Relaxed structures from a DFT study of these cases:
- Mo in place of one Si atom in the top plane of the Si/Ti-terminated TiSi(210) surface; axes b < c < a
- Mo in place of one Si atom 0.7 Å below the Si/Ti-terminated TiSi(210) surface; axes b < c < a
- Mo in place of one Si atom 3.4 Å below the Si/Ti-terminated TiSi(210) surface; axes b < c < a
- Mo in place of one Si atom 5.0 Å below the Si/Ti-terminated TiSi(210) surface; axes b < c < a

They can include metastable forms, forms that only their symmetry keeps from distorting, and reference structures, such as a clean host or a free molecule. Many lattices were held, and may come from another functional. Learned potentials proposed many of the starting structures, and made any amorphous part.

A slab (1 Mo, 39 Si and 40 Ti atoms), relaxed in rev-vdW-DF2 with the first 24 atoms held:
80
Lattice="10.9641 0 0 -4.5495 8.8918 0 0 0 24" pbc="T T F"
Si 2.249 3.132 5.5
Si 7.063 4.437 5.5
Si -0.026 7.578 5.5
Si 4.788 8.883 5.5
Ti 0.701 1.08 5.642
Ti 4.493 4.382 5.642
Ti -1.574 5.526 5.642
Ti 2.218 8.828 5.642
Ti 3.853 1.25 6.136
Ti 8.75 2.393 6.136
Ti 1.578 5.696 6.136
Ti 6.475 6.839 6.136
Si 6.18 2.338 6.278
Si 0.03 3.644 6.278
Si 3.905 6.785 6.278
Si -2.245 8.089 6.278
Si -0.157 1.901 7.926
Si 4.657 3.206 7.926
Si -2.432 6.347 7.926
Si 2.382 7.652 7.926
Ti 2.087 3.151 8.068
Ti 6.984 4.295 8.068
Ti -0.188 7.597 8.068
Ti 4.709 8.741 8.068
Ti 1.442 0.029 8.574
Ti 6.35 1.152 8.583
Ti -0.831 4.476 8.573
Ti 4.076 5.597 8.575
Si 3.77 1.112 8.691
Si 8.591 2.407 8.698
Si 1.498 5.558 8.698
Si 6.316 6.853 8.699
Si 8.404 0.682 10.367
Si 2.266 1.974 10.365
Si 6.137 5.123 10.365
Si -0.007 6.422 10.367
Ti -0.31 1.917 10.495
Ti 4.584 3.067 10.492
Ti -2.585 6.366 10.491
Ti 2.314 7.517 10.493
Ti 7.753 3.244 10.971
Ti 1.69 4.384 10.974
Ti 5.471 7.689 10.973
Ti -0.59 8.832 10.958
Si -0.88 4.322 11.138
Si 3.925 5.64 11.147
Si -3.163 8.767 11.137
Si 6.192 1.211 11.173
Si -0.129 0.769 12.761
Si 3.767 3.87 12.766
Si -2.401 5.218 12.756
Si 1.479 8.327 12.761
Ti 8.247 0.715 12.952
Ti 2.205 1.814 12.954
Ti 5.975 5.168 12.965
Ti -0.07 6.257 12.952
Ti -0.719 3.155 13.433
Ti 3.063 6.442 13.439
Ti -3.016 7.595 13.432
Si 7.656 3.158 13.53
Si 1.553 4.346 13.543
Si 5.356 7.604 13.543
Si -0.738 8.775 13.511
Ti 5.346 1.992 13.585
Ti -0.174 0.632 15.264
Ti 3.649 3.909 15.277
Ti -2.449 5.108 15.264
Ti 1.326 8.437 15.272
Si 6.204 3.95 15.374
Si -0.933 7.191 15.439
Si 3.929 8.376 15.443
Si 1.334 2.741 15.452
Ti 3.147 0.915 15.673
Ti 7.787 1.918 15.698
Ti 0.692 5.279 15.691
Ti 5.628 6.375 15.695
Si -0.924 3.174 16.099
Si 2.996 6.29 16.117
Si -3.16 7.651 16.107
Mo 5.276 1.837 16.399

A slab (1 Mo, 39 Si and 40 Ti atoms), relaxed in rev-vdW-DF2 with the first 24 atoms held:
80
Lattice="10.9641 0 0 -4.5495 8.8918 0 0 0 24" pbc="T T F"
Si 2.249 3.132 5.5
Si 7.063 4.437 5.5
Si -0.026 7.578 5.5
Si 4.788 8.883 5.5
Ti 0.701 1.08 5.642
Ti 4.493 4.382 5.642
Ti -1.574 5.526 5.642
Ti 2.218 8.828 5.642
Ti 3.853 1.25 6.136
Ti 8.75 2.393 6.136
Ti 1.578 5.696 6.136
Ti 6.475 6.839 6.136
Si 6.18 2.338 6.278
Si 0.03 3.644 6.278
Si 3.905 6.785 6.278
Si -2.245 8.089 6.278
Si -0.157 1.901 7.926
Si 4.657 3.206 7.926
Si -2.432 6.347 7.926
Si 2.382 7.652 7.926
Ti 2.087 3.151 8.068
Ti 6.984 4.295 8.068
Ti -0.188 7.597 8.068
Ti 4.709 8.741 8.068
Ti 1.444 0.027 8.583
Ti 6.351 1.151 8.569
Ti -0.833 4.474 8.576
Ti 4.073 5.598 8.573
Si 3.77 1.112 8.699
Si 8.591 2.407 8.7
Si 1.494 5.557 8.697
Si 6.317 6.853 8.699
Si 8.411 0.677 10.368
Si 2.26 1.973 10.369
Si 6.132 5.124 10.366
Si -0.012 6.426 10.365
Ti -0.314 1.923 10.498
Ti 4.579 3.068 10.493
Ti -2.589 6.37 10.493
Ti 2.314 7.511 10.481
Ti 7.748 3.247 10.979
Ti 1.677 4.382 10.973
Ti 5.475 7.682 10.981
Ti -0.599 8.83 10.979
Si 6.195 1.2 11.136
Si -0.887 4.328 11.143
Si 3.918 5.638 11.138
Si -3.163 8.767 11.155
Si 1.479 8.335 12.737
Si -0.152 0.762 12.762
Si 3.726 3.884 12.754
Si -2.428 5.21 12.758
Ti 8.233 0.72 12.963
Ti 2.176 1.817 12.973
Ti 5.948 5.166 12.96
Ti -0.096 6.28 12.971
Ti 5.325 2.014 13.426
Ti -0.751 3.146 13.424
Ti 3.058 6.443 13.426
Si 7.625 3.154 13.545
Ti -3.028 7.608 13.469
Si -0.735 8.769 13.548
Si 1.52 4.355 13.556
Si 5.346 7.602 13.555
Ti -0.221 0.653 15.28
Ti 3.613 3.93 15.26
Ti -2.47 5.174 15.284
Ti 1.315 8.358 15.257
Si 6.196 3.921 15.434
Si 3.905 8.358 15.439
Si 1.309 2.738 15.461
Mo -0.886 7.206 15.578
Ti 2.899 0.749 15.692
Ti 7.867 1.904 15.684
Ti 0.602 5.306 15.679
Ti 5.557 6.339 15.7
Si 5.227 1.844 16.104
Si -0.954 3.2 16.108
Si 2.952 6.278 16.1
Si -3.296 7.626 16.191

A slab (1 Mo, 39 Si and 40 Ti atoms), relaxed in rev-vdW-DF2 with the first 24 atoms held:
80
Lattice="10.9641 0 0 -4.5495 8.8918 0 0 0 24" pbc="T T F"
Si 2.249 3.132 5.5
Si 7.063 4.437 5.5
Si -0.026 7.578 5.5
Si 4.788 8.883 5.5
Ti 0.701 1.08 5.642
Ti 4.493 4.382 5.642
Ti -1.574 5.526 5.642
Ti 2.218 8.828 5.642
Ti 3.853 1.25 6.136
Ti 8.75 2.393 6.136
Ti 1.578 5.696 6.136
Ti 6.475 6.839 6.136
Si 6.18 2.338 6.278
Si 0.03 3.644 6.278
Si 3.905 6.785 6.278
Si -2.245 8.089 6.278
Si -0.157 1.901 7.926
Si 4.657 3.206 7.926
Si -2.432 6.347 7.926
Si 2.382 7.652 7.926
Ti 2.087 3.151 8.068
Ti 6.984 4.295 8.068
Ti -0.188 7.597 8.068
Ti 4.709 8.741 8.068
Ti 1.431 0.027 8.582
Ti 6.344 1.146 8.58
Ti -0.818 4.483 8.568
Ti 4.082 5.592 8.583
Si 3.764 1.115 8.701
Si 8.588 2.405 8.697
Si 1.508 5.558 8.692
Si 6.314 6.838 8.72
Si 8.407 0.665 10.383
Si 2.246 1.982 10.369
Ti -2.503 6.424 10.386
Si 0.024 6.427 10.364
Ti -0.33 1.939 10.495
Ti 4.584 3.073 10.497
Si 6.213 5.127 10.488
Ti 2.317 7.506 10.499
Ti 7.752 3.188 10.989
Ti 1.652 4.386 10.967
Ti 5.476 7.661 11.011
Ti -0.611 8.842 10.981
Si 6.173 1.181 11.159
Si -0.926 4.355 11.158
Si 3.914 5.618 11.158
Si -3.19 8.787 11.159
Mo -2.717 5.396 12.654
Si -0.221 0.776 12.756
Si 3.641 3.829 12.755
Si 1.418 8.3 12.767
Ti 8.178 0.699 12.983
Ti 2.118 1.803 12.969
Ti -0.206 6.235 12.97
Ti 5.761 5.077 13.102
Ti -0.821 3.167 13.447
Ti 5.277 1.982 13.482
Si 1.464 4.34 13.546
Ti 3.005 6.427 13.459
Ti -3.066 7.725 13.534
Si 7.56 3.14 13.565
Si 5.296 7.599 13.581
Si -0.764 8.801 13.569
Ti -2.542 5.077 15.166
Ti -0.267 0.633 15.28
Ti 3.54 3.901 15.281
Ti 1.27 8.35 15.291
Si 1.253 2.719 15.45
Si 6.123 3.884 15.518
Si -1.023 7.182 15.473
Si 3.852 8.352 15.459
Ti 2.886 0.818 15.728
Ti 7.823 1.897 15.709
Ti 0.618 5.263 15.707
Ti 5.546 6.347 15.742
Si -0.979 3.191 16.119
Si 2.915 6.266 16.135
Si 5.181 1.817 16.157
Si -3.259 7.651 16.189

A slab (1 Mo, 39 Si and 40 Ti atoms), relaxed in rev-vdW-DF2 with the first 24 atoms held:
80
Lattice="10.9641 0 0 -4.5495 8.8918 0 0 0 24" pbc="T T F"
Si 2.249 3.132 5.5
Si 7.063 4.437 5.5
Si -0.026 7.578 5.5
Si 4.788 8.883 5.5
Ti 0.701 1.08 5.642
Ti 4.493 4.382 5.642
Ti -1.574 5.526 5.642
Ti 2.218 8.828 5.642
Ti 3.853 1.25 6.136
Ti 8.75 2.393 6.136
Ti 1.578 5.696 6.136
Ti 6.475 6.839 6.136
Si 6.18 2.338 6.278
Si 0.03 3.644 6.278
Si 3.905 6.785 6.278
Si -2.245 8.089 6.278
Si -0.157 1.901 7.926
Si 4.657 3.206 7.926
Si -2.432 6.347 7.926
Si 2.382 7.652 7.926
Ti 2.087 3.151 8.068
Ti 6.984 4.295 8.068
Ti -0.188 7.597 8.068
Ti 4.709 8.741 8.068
Ti 1.459 0.035 8.581
Ti 6.347 1.156 8.587
Ti -0.831 4.47 8.578
Si 3.774 1.119 8.708
Si 8.589 2.411 8.7
Si 1.489 5.559 8.711
Ti 4.065 5.609 8.676
Si 6.333 6.845 8.656
Si 8.387 0.686 10.361
Si 2.26 1.987 10.387
Si 6.099 5.134 10.371
Si -0.053 6.399 10.373
Ti -0.316 1.904 10.502
Ti 4.558 3.094 10.52
Ti -2.595 6.355 10.491
Ti 2.223 7.549 10.456
Ti 5.598 7.765 10.858
Ti 7.735 3.238 10.972
Ti 1.732 4.416 11.014
Ti -0.585 8.828 10.988
Si 6.182 1.206 11.178
Si -0.883 4.296 11.16
Si -3.115 8.774 11.161
Mo 3.92 5.964 11.387
Si -0.17 0.701 12.765
Si 3.696 3.862 12.801
Si -2.441 5.168 12.766
Si 1.432 8.293 12.784
Ti 8.207 0.64 12.946
Ti 2.161 1.776 12.993
Ti 5.941 5.067 12.982
Ti -0.118 6.215 12.99
Si 5.244 7.469 13.436
Ti 5.287 1.959 13.476
Ti -0.782 3.082 13.46
Si 7.6 3.086 13.543
Ti -3.063 7.55 13.451
Si 1.47 4.248 13.603
Si -0.772 8.743 13.566
Ti 2.907 6.341 13.69
Ti -0.251 0.56 15.27
Ti 3.547 3.846 15.348
Ti -2.513 5.023 15.283
Ti 1.289 8.305 15.308
Si 1.261 2.653 15.491
Si 6.151 3.858 15.473
Si -0.998 7.115 15.468
Si 3.88 8.29 15.462
Ti 2.912 0.77 15.717
Ti 7.837 1.842 15.691
Ti 0.636 5.213 15.747
Ti 5.565 6.309 15.673
Si 5.214 1.773 16.142
Si -0.983 3.12 16.131
Si -3.245 7.571 16.109
Si 2.942 6.222 16.276
